Simulation summary

Na2YReN4 (space group I212121)
functional: r2SCAN meta-GGA
distance to the next valence band: 0.14 eV

La6RuIr (space group #148)
functional: r2SCAN meta-GGA
electrons per atom (filled shells, La 5d): 2.1
band centre from the Fermi level (filled shells, La 5d): -1.57 eV
electrons per atom (filled shells, La 4f): 0.1
band centre from the Fermi level (filled shells, La 4f): -1.82 eV
electrons per atom (filled shells, Ru 4d): 7.4
band centre from the Fermi level (filled shells, Ru 4d): -2.24 eV

Fr2TlF3 (space group #63)
functional: r2SCAN meta-GGA
nearest neighbours (Tl–F): 2.39 Å
nearest neighbours (Fr–F): 3.02 Å

Ba2Ag2ZnO2Se2 (space group #139)
functional: r²SCAN with spin–orbit coupling
valence spin splitting: 0.00 meV
valence spin splitting coefficient α: 0.00 eV Å
conduction spin splitting: 0.00 meV
conduction spin splitting coefficient α: 0.00 eV Å

Y8Pt3Se4S (space group #166)
functional: r2SCAN meta-GGA
reflectance (450 nm): 24 %
reflectance (550 nm): 21 %
reflectance (633 nm): 23 %
reflectance (650 nm): 24 %

Ti3Cu2Zn3 (space group Immm)
functional: r2SCAN meta-GGA
states at the Fermi level per eV per atom of its element (Ti 3d): 1.04
states at the Fermi level per eV per atom of its element (Cu 3d): 0.14
states at the Fermi level per eV per atom of its element (Zn 3d): 0.012

Sc4MnGe8 (space group #25)
functional: r2SCAN meta-GGA
mean Bader charge (Sc): 1.51 e
mean Bader charge (Mn): 0.15 e
mean Bader charge (Ge): -0.78 e

Ba7Pd(BO3)6 (space group #148)
functional: r2SCAN meta-GGA
electron density of states mass: 30 m_e
effective density of conduction states at 300 K: 4.1e+21 per cm³
distance to the next conduction band: 0.00 eV
hole mass: 8.9 m_e
hole density of states mass: 14 m_e
effective density of valence states at 300 K: 1.3e+21 per cm³

Cu2MgSnSe4 (space group #111)
functional: r2SCAN meta-GGA
bulk over shear modulus: 2.63
longitudinal sound speed: 4.20 km/s
transverse sound speed: 2.11 km/s
mean sound speed: 2.37 km/s
Debye temperature: 244 K
minimum lattice thermal conductivity: 0.56 W/(m K)

TaVCo (space group #38)
functional: r2SCAN meta-GGA
mean Bader charge (Ta): 0.60 e
mean Bader charge (V): 0.39 e
mean Bader charge (Co): -0.99 e

NaYPd6O8 (space group Pm-3)
functional: r2SCAN meta-GGA
reflectance (450 nm): 34 %
reflectance (550 nm): 30 %
reflectance (633 nm): 46 %
reflectance (650 nm): 46 %

Gd2Zn17 (space group #166)
functional: r2SCAN meta-GGA
remark: metallic, and in good metals electrons carry most of the heat
bulk over shear modulus: 1.49
longitudinal sound speed: 4.71 km/s
transverse sound speed: 2.80 km/s
mean sound speed: 3.10 km/s
Debye temperature: 370 K
minimum lattice thermal conductivity: 0.92 W/(m K)